{"compound": "reaction Mo(PhEt)2* → Mo(PhEt)* + PhEt* on Mo(110) precovered with 9.1 H per nm²", "system": "1.75 nm² cell, PhEt: ethylbenzene", "method": "RPBE//rev-vdW-DF2", "remark": "the path may rise further; any barrier to entering the layer is left out; only an estimate, as no saddle converged", "energy of the transition state relative to the gas-phase reactant [eV]": 1.82}
{"compound": "the reaction NH3* → NH2* + H* on Ru(0001) precovered with 1.9 acac per nm²", "system": "1.59 nm² cell, acac: acetylacetonate", "method": "RPBE//rev-vdW-DF2", "remark": "the barrier may be too high, as the path starts above the reactants' lowest state; any barrier to entering the layer is left out", "energy of the transition state relative to the gas-phase reactant [eV]": 1.06}